| Formula | System | Theory | Remark | Reaction energy of the ligand's uptake [eV] |
|---|---|---|---|---|
| amorphous AlF<sub>3</sub> model | reaction AlCl* + F* + HCl(g) → AlCl2* + HF(g) at a top Al atom (originally bonded to 5 F), 1.39 nm^2 surface supercell | ωB97M-V//r2SCAN+rVV10 | not checked against measurements; one site of one small amorphous model | 0.44 |
| amorphous Al<sub>2</sub>O<sub>3</sub> with 7.2 F/nm² | reaction Al* + F* + Hacac(g) → Al(acac)* + HF(g) at a top Al atom (originally bonded to 2 O and 2 F), 1.11 nm^2 surface supercell | HSE06-D3(BJ)//r2SCAN+rVV10 | not checked against measurements; one patch of a glass that a learned potential made; the surface is metastable, as it has a lower form | -0.76 |
| fluorinated wurtzite ZnO(10-10), with 11.9 F per nm² | reaction Zn* + F* + H2O(g) → Zn(OH)* + HF(g) at a top Zn atom (originally bonded to 4 F and 1 O), 1.34 nm² cell | HSE06-D3(BJ)//r2SCAN+rVV10 | not checked against measurements; the surface is metastable, as it has a lower form | -0.02 |
| fluorinated monoclinic HfO2(-111), with 18.3 F per nm² | reaction Hf* + F* + SiH4(g) → HfH* + SiH3F(g) at a top Hf atom (originally bonded to already come out onto the surface, 6.3 Å from its site, and has 6 F), in a rebuilt form of the surface, 1.31 nm² cell | RPBE//r2SCAN+rVV10 | not checked against measurements; the surface has many rebuilt forms, and lower ones may exist; the surface is metastable, as it has a lower form | 1.83 |
| amorphous HfF<sub>4</sub> model | reaction HfI2* + F* + HI(g) → HfI3* + HF(g) at a top Hf atom (originally bonded to 6 F), 1.39 nm^2 surface supercell | r2SCAN+rVV10 | not checked against measurements; a state may be metastable; one site of one small amorphous model | 0.64 |
| clean In<sub>2</sub>O<sub>3</sub>(111) surface of the bixbyite phase | reaction InCl3* + N2H4(g) → InCl3(N2H4)* at a top In atom (originally bonded to 5 O), 1.78 nm^2 surface supercell | r2SCAN+rVV10 | not checked against measurements; a state may be metastable; the last uptake includes an O atom's return to its site | -1.20 |
| LaF<sub>3</sub>(0001) facet | reaction La(CO)* + CO(g) → La(CO)2* at a top La atom (originally bonded to 9 F), 1.33 nm^2 surface supercell | ωB97M-V//r2SCAN+rVV10 | not checked against measurements; a state may be metastable | 2.58 |
| fivefold site on the (100) surface of ScF<sub>3</sub> | reaction ScCl2* + F* + HCl(g) → ScCl3* + HF(g) at a top Sc atom (originally bonded to 5 F), 1.62 nm^2 surface supercell | rev-vdW-DF2//r2SCAN+rVV10 | not checked against measurements; a state may be metastable | 0.45 |
| fluorinated (-111)-oriented slab of monoclinic ZrO<sub>2</sub> with 18.0 × 10¹⁴ fluorine atoms per cm² | reaction ZrBr3* + F* + HBr(g) → ZrBr4* + HF(g) at a top Zr atom (originally bonded to already come out onto the surface, 6.4 Å from its site, and has 6 F), rebuilt surface structure, A<sub>cell</sub> = 1.33 nm² | r2SCAN+rVV10 | not checked against measurements; a state may be metastable; includes a rearrangement of the surface; the surface has many rebuilt forms, and lower ones may exist; the surface is metastable, as it has a lower form | 0.46 |
| β-ZrF<sub>4</sub> (-111) facet | reaction Zr(acac)2* + F* + Hacac(g) → Zr(acac)3* + HF(g) at a top Zr atom (originally bonded to 6 F), 1.80 nm^2 surface supercell | ωB97M-V//r2SCAN+rVV10 | not checked against measurements | -0.09 |
| NiCl<sub>2</sub>(10-14) facet | reaction Ni* + SMe2(g) → Ni(SMe2)* at a top Ni atom (originally bonded to 5 Cl), 1.44 nm^2 surface supercell | ωB97M-V//r2SCAN+rVV10 | not checked against measurements | -1.13 |
| ZnF2(110) | reaction Zn(C2H5)* + F* + C2H6(g) → Zn(C2H5)2* + HF(g) at a top Zn atom (originally bonded to 5 F), 1.65 nm² cell | ωB97M-V//r2SCAN+rVV10 | not checked against measurements; a state may be metastable | 2.99 |